Computed values

Calculations on In$_{11}$Li$_4$Sb (I4/mmm) with r2SCAN+rVV10 yield a net magnetic moment μ of 0.0 μB/atom.

Calculations on B$_2$O$_3$ (Pbca) with HSE06 hybrid DFT yield a calculated band gap of 10.5 eV. As measured, B2O3 (α, hexagonal, P3121) has a band gap of 9.0 eV.

Calculations on GaIn$_8$Ag$_3$ (P422) with GGA-PBEsol yield a bulk modulus K of 61 GPa.

With r2SCAN meta-GGA, we obtain for GaRhZrMg (F-43m) a calculated density of 7.30 g/cm³, an energy relative to the most stable decomposition products of 105 meV per atom and a cohesive energy of 4.51 eV per atom.

With r2SCAN+D4, we obtain for PtGa2V2Te7 (P3m1) a V/N of 28 A^3/atom.

With r2SCAN+rVV10, we obtain for Ru4GaGe3 (P4/mmm) a G of 73 GPa and a Young's modulus E of 198 GPa.

With r2SCAN meta-GGA, we obtain for Hf2Ti2N3 (C2/m) a bulk modulus K of 232 GPa.

Calculations on CdCuLa$_6$ (P-6) with r2SCAN meta-GGA yield a net magnetic moment μ of 0.0 μB/atom.

With DD-r2SCANH with spin-orbit coupling, we obtain for NaMoO$_6$Br (P2$_1$2$_1$2) a bandgap difference (lowest direct − fundamental, DD-r2SCANH) of 0.10 eV.

With r2SCAN+rVV10, we obtain for Be$_2$AsI (I-42d) a V/N of 21 A^3/atom.

With r2SCAN+rVV10, we obtain for the (213) facet of BeSiSb$_2$ (I-42d) (remark: may be polar) a γ$_{surf}$ of 1.1 J m⁻².

Calculations on PtI2 (R-3) with r2SCAN+rVV10 yield a lattice thermal conductivity along the most conductive direction at 300 K (BTE, r2SCAN) of 0.84 W/(m K).

With r2SCAN meta-GGA, we obtain for Zn$_2$CuNi$_2$Lu (Cmmm) an intrinsic resistivity at 300 K of 10 μΩ-cm.

Calculations on Zr4AlN2 (Cmcm) with r2SCAN meta-GGA yield a formation energy of -1.3 eV per atom.

With r2SCAN meta-GGA, we obtain for the (01-12) surface of Zr3C2N (P-3m1) an E$_{vac}$ − E$_F$ of 3.0 eV.

With Boltzmann equation in the hybrid HSE06, we obtain for Ga$_2$La$_2$PbBaO$_8$ (P2$_1$) (temperature: 300) an average lattice thermal conductivity at 300 K from the Boltzmann transport equation (HSE06) of 1.63 W/(m K), a phonon thermal conductivity κ$_{ph}$ in the direction where it is lowest, from the Boltzmann equation with HSE06 at 300 K of 1.56 W/(m K), a lattice thermal conductivity anisotropy ratio κ$_{max}$/κ$_{min}$ at 300 K (BTE, HSE06) of 1.12, a mean relative phonon linewidth at 300 K (HSE06) of 3.4 % and a relative weight of the Wigner coherence term in κ$_{lat}$ at 300 K (BTE with the HSE06 hybrid functional) of 25.37 %.

With r2SCAN meta-GGA, we obtain for Sc$_3$SeS$_3$ (I4$_1$32) an RMS Fermi velocity v$_F$,rms of 3.70 10⁵ m/s, a plasma frequency ω$_p$ along a of 2.53 eV, a b-axis plasma frequency of 2.53 eV and a plasma energy along the c direction of 2.53 eV.

With Kwant, on bands from HSE06 with spin-orbit coupling, we obtain for BeZnCuAg$_3$Si$_2$Se$_7$S (P1) a forward peak current density of the tunnel junction of 1.4 log₁₀ of A/cm², a zero-bias tunneling resistance of -3 log₁₀ of Ω cm² and a J$_{tunnel}$ at 0.3 V reverse bias of 3.1 log₁₀ of A/cm².

With r2SCAN+U, we obtain for Ni$_{13}$Zn$_3$O$_{16}$ (Im-3m) a calculated density of 6.81 g/cm³ and an energy relative to the most stable decomposition products of 22 meV per atom.

With HSE06+D3, we obtain for Sn$_3$PtSe$_2$S$_6$ (P-3m1) a V/N of 21 A^3/atom.

With r2SCAN meta-GGA, we obtain for SnCoMn$_2$ (Imm2) a formation energy of 0.0 eV per atom.

With r2SCAN meta-GGA, we obtain for NbTaO$_5$ (Cc) a G of 71 GPa and a Young's modulus E of 180 GPa.

With r2SCAN+U, we obtain for brannerite-type MnV2O6 (C2/m) a calculated density of 4.14 g/cm³ and an energy relative to the most stable decomposition products of -17 meV per atom.

With r2SCAN+rVV10, we obtain for CaPo (P6$_3$/mmc) a calculated density of 5.99 g/cm³ and a cohesive energy of 3.95 eV per atom. In the lab, CaPo (halite type, Fm-3m) shows a density of 6.04 g/cm³.

Calculations on Ga2Ge2SeS (R3m) with r2SCAN+D4 with independent particles and HSE06's gap, where absorption reaches 1 per μm yield an optical absorption edge taken at α = 1 μm⁻¹ of 1.21 eV.

With phonons at Γ and the response to a field (r2SCAN), we obtain for In$_2$GeS (I-42d) (temperature: 900, bands: hse06, carriers: holes, doping: 19) a relative permittivity ε$_r$ (static, AMSET input) of 17.4 and an effective PO phonon energy ħω_PO of 31 meV.

With r2SCAN+rVV10, we obtain for CuHf$_5$ScTe$_2$ (Amm2) a G of 66 GPa and a Young's modulus E of 167 GPa.

With phonons alone in r2SCAN, at 300 K, we obtain for AlYC (Cmcm) an electron λ$_{mfp}$ (300 K, r2SCAN, any SOC correction applied) of 20.3 nm and a ρ$_{ph}$(300 K) from r2SCAN with any SOC correction of 22.11 μΩ-cm.

With HSE06 hybrid DFT, we obtain for InGa2N3 (Cc) a calculated band gap of 2.0 eV.

With Boltzmann equation in r2SCAN+rVV10, we obtain for ordered Mg$_{0.5}$Cd$_{0.5}$Sb$_2$ (C2) a r2SCAN BTE coherent share of κ$_{lat}$ at 300 K of 5.78 %, a highest-to-lowest directional ratio of lattice thermal conductivity κ$_l$ at 300 K obtained by solving the BTE with r2SCAN force constants of 1.56, a 300 K lattice thermal conductivity (LTC) in the lowest-κ direction from r2SCAN Boltzmann transport calculations of 1.26 W/(m K), a mean relative phonon linewidth at 300 K (BTE, r2SCAN) of 1.98 % and an average lattice thermal conductivity at 300 K from the Boltzmann transport equation with r2SCAN of 1.53 W/(m K).

Calculations on La$_2$SrC$_6$ (P2$_1$/c) with r2SCAN meta-GGA yield a calculated density of 4.74 g/cm³, an energy relative to the most stable decomposition products of -50 meV per atom and a cohesive energy of 6.47 eV per atom.

Calculations on Gd$_2$Si$_2$O$_7$ (Fd-3m) with r2SCAN meta-GGA yield a net magnetic moment μ of 0.0 μB/atom.